formula; symmetry; system; functional; remark; result
4H-SiC; P63mc; N on C's site next to O on C's site, on the hexagonal site of C and the hexagonal site of C, net spin 0 μB at charge +3 and 1 μB at charge +2; r²SCAN; the pair isn't bound at some charges; "generalized coordinate change ΔQ, charge states +3/+2 2.93 amu^½ Å; maximum atomic displacement between charge states +3 and +2 0.58 Å"
m-HfO2; -; vacancy–vacancy complex (VO–VHf), 3-coordinate O site, mean O–Hf bond length 2.08 Å, spin-only moments 0 μB (charge -2) and 1 μB (charge -3), charge -3 in a higher-lying local minimum; HISS; -; "generalized coordinate change ΔQ, charge states -2/-3 3.93 amu^½ Å; maximum atomic displacement between charge states -2 and -3 0.36 Å"
hafnium zirconium oxide (HfZrO4); Pc; interstitial nitrogen atom (N_{i}), total magnetization (μB): 1 for q = +2, 0 for q = +1, metastable minimum for q = +1; HSE; -; "generalized coordinate change ΔQ, charge states +2/+1 2.66 amu^½ Å; maximum atomic displacement between charge states +2 and +1 0.25 Å"
α-Al2O3; R-3c; interstitial tantalum atom (Ta_{i}), total magnetization (μB): 1 for q = 0, 2 for q = -1, metastable minimum for q = 0; DD-r²SCAN; "one charge is never the lowest (negative U); the spin is unsure"; "generalized coordinate change ΔQ, charge states 0/-1 6.22 amu^½ Å; maximum atomic displacement between charge states 0 and -1 0.84 Å"
diamond cubic Si; Fd-3m; iron–aluminum complex (Fe_{i}–Al_{Si}), N↑ − N↓ equivalent to 4 μB at q = +1 and 3 μB at q = 0; r²SCAN; one charge would lose its carrier to a band; "generalized coordinate change ΔQ, charge states +1/0 1.61 amu^½ Å; maximum atomic displacement between charge states +1 and 0 0.15 Å"